With r2SCAN+U, we obtain for NiTeO4 (Imma) (at 600 K) a median speed (heat carriers along the worst direction) of 2.2 km/s and a median lifetime (heat carriers along the worst direction) of 7.0 ps.